Calculated properties

When Hf4CuIn2 in Cmmm is calculated with r2SCAN meta-GGA, the mass density is 11.90 g cm⁻³, the ΔE vs. competing phases is 75 meV atom⁻¹, the cohesive energy (E_coh) is 5.04 eV atom⁻¹ and the density of states at the Fermi level is 0.80 per eV per atom.
We ran r2SCAN meta-GGA on CuWO3F2 in P21/m and found that its spin polarisation of the current along its most favourable direction is 0.0 %, its largest altermagnetic splitting between spin-up and spin-down bands is 0.00 eV, its average altermagnetic spin splitting is 0.000 eV and its energy of the lowest non-altermagnetic order relative to the lowest altermagnetic order is -1.0 meV per magnetic atom.
When ZnAl3TiN5 in R3m is calculated with r2SCAN meta-GGA, the clamped-ion permittivity ε∞ computed with the r2SCAN functional is 6.63.
We ran r2SCAN meta-GGA on BaCuFeS3 in C2221 and found that its net magnetic moment μ is 0.0 μ_B/atom.
When (SeS7)2(I2) in P-1 is calculated with r2SCAN+D4, the net magnetic moment μ is 0.0 μ_B/atom.
We ran r2SCAN+rVV10 on ZnPdF6 in P21/c and found that its shear modulus μ is 21 GPa and its elastic modulus (E) is 53 GPa.
When cesium manganese iodide in P63/mmc is calculated with a test of r2SCAN+rVV10's magnetic order (no splitting calculated), the HSE06 mean altermagnetic band splitting is 0.000 eV.
When SnTaSe2 in P63/mmc is calculated with r2SCAN meta-GGA, the formation energy is -0.7 eV atom⁻¹.
We ran r2SCAN meta-GGA on Mn2(BO3)(CO3) in P-1 and found that its formation energy is -2.0 eV atom⁻¹.
When Rb3(OH)3·2H2O in P1 is calculated with r2SCAN+rVV10, the mean atomic volume is 12 Å³ per atom.
When Pb2CdWO6 in C2 is calculated with r2SCAN meta-GGA, the mass density is 9.49 g cm⁻³, the ΔE vs. competing phases is 20 meV atom⁻¹ and the cohesive energy (E_coh) is 4.91 eV atom⁻¹.
We ran derived from r2SCAN and from the RPA on formation and cohesion (on PBE's orbitals) on perovskite LiNiH3 and found that its RPA correction to the formation energy is 0.12 eV atom⁻¹.